{"compound": "Au₅In₂Ga₂", "space_group": "C2/m, #12", "method": "r²SCAN", "heat of formation [eV per atom]": -0.15}
{"compound": "i-MAX Y₂W₄Al₃C₃", "method": "r²SCAN", "heat of formation [eV per atom]": -0.36}
{"compound": "Y₄Si₃", "space_group": "I4̄3d, #220", "method": "r²SCAN", "heat of formation [eV per atom]": -0.83}
{"compound": "Co₂NiPt", "space_group": "P4/mmm, #123", "method": "r²SCAN", "heat of formation [eV per atom]": -0.10}
{"compound": "Na₂TlTbCl₆", "space_group": "R3, #146", "method": "r2SCAN+rVV10", "heat of formation [eV per atom]": -2.17}
{"compound": "Cs₃Mo₂I₉", "space_group": "P6₃/mmc, #194", "method": "r2SCAN+U+rVV10", "heat of formation [eV per atom]": -1.09}
{"compound": "Ag₃ThBr₂Cl₆", "space_group": "C2/m, #12", "method": "r2SCAN+rVV10", "heat of formation [eV per atom]": -1.32}
{"compound": "dysprosium disulfide (DyS₂)", "space_group": "P4/nmm, #129", "method": "r²SCAN", "heat of formation [eV per atom]": -1.94}
{"compound": "Mg5Al", "space_group": "P-62m", "method": "r²SCAN", "heat of formation [eV per atom]": 0.02}
{"compound": "CdV₂O(PO₄)₂", "space_group": "Pnma, #62", "method": "r2SCAN+U", "heat of formation [eV per atom]": -2.44}
{"compound": "C10H16Ag2Br4N4", "space_group": "P21/c", "method": "r2SCAN+rVV10", "heat of formation [eV per atom]": -0.18}
{"compound": "Zr₃CoAl₂C", "space_group": "Fd3̄m, #227", "method": "r²SCAN", "heat of formation [eV per atom]": -0.69}
{"compound": "VCr₃Mn₂", "space_group": "Cm, #8", "method": "r²SCAN", "heat of formation [eV per atom]": -0.01}
{"compound": "C₂H₁₀K₄N₂OPbSe₄", "space_group": "P1̄, #2", "method": "r2SCAN+rVV10", "heat of formation [eV per atom]": -0.66}
{"compound": "Ca₇InN₄", "space_group": "Pbam, #55", "method": "r²SCAN", "heat of formation [eV per atom]": -0.91}
{"compound": "SrScSb", "space_group": "P4/nmm", "method": "r2SCAN+rVV10", "heat of formation [eV per atom]": -0.96}
{"compound": "RbZnScSe3", "space_group": "Cmcm", "method": "r2SCAN+rVV10", "heat of formation [eV per atom]": -1.54}
{"compound": "Co₆OF₁₁", "space_group": "Amm2, #38", "method": "r2SCAN+U", "heat of formation [eV per atom]": -2.23}
{"compound": "CrSb₂Se₄", "space_group": "C2/m, #12", "method": "r2SCAN+rVV10", "heat of formation [eV per atom]": -0.40}
{"compound": "Ba3Mg2Sb4", "space_group": "C2/m", "method": "r2SCAN+rVV10", "heat of formation [eV per atom]": -1.08}
{"compound": "WPd₂Pt", "space_group": "P4mm, #99", "method": "r²SCAN", "heat of formation [eV per atom]": -0.14}
{"compound": "Rb₄YAc₃O₈", "space_group": "R3̄m, #166", "method": "r²SCAN", "heat of formation [eV per atom]": -2.77}
{"compound": "CsTl₂Cu₂F₇", "space_group": "I4/mmm, #139", "method": "r2SCAN+U", "heat of formation [eV per atom]": -2.08}
{"compound": "Pb2CdUO8", "space_group": "Cmmm", "method": "r²SCAN", "heat of formation [eV per atom]": -1.77}
{"compound": "YScW₄", "space_group": "F4̄3m, #216", "method": "r²SCAN", "heat of formation [eV per atom]": 0.16}
{"compound": "AuZn₃", "space_group": "P6₃/mmc, #194", "method": "r²SCAN", "heat of formation [eV per atom]": -0.16, "measured": "AuZn3 (Pm-3n): formation enthalpy -93.8 kJ/mol (298 K)"}
{"compound": "Sc3Hf4ZrN8", "space_group": "R-3m", "method": "r²SCAN", "heat of formation [eV per atom]": -2.06}
{"compound": "Rb₄NaPa₃Te₈", "space_group": "R3̄m, #166", "method": "r2SCAN+rVV10", "heat of formation [eV per atom]": -1.20}
{"compound": "Ca₃Cr₂O₇", "space_group": "I4/mmm, #139", "method": "r2SCAN+U", "heat of formation [eV per atom]": -2.73}
{"compound": "Na₃MnZr₂Se₆", "space_group": "C2/m, #12", "method": "r²SCAN", "heat of formation [eV per atom]": -1.43}
{"compound": "Sc6AuP2Se3", "space_group": "C2/m", "method": "r²SCAN", "heat of formation [eV per atom]": -1.63}
{"compound": "Sr₂Pd₃Bi₃", "space_group": "Immm, #71", "method": "r2SCAN+rVV10", "heat of formation [eV per atom]": -0.66}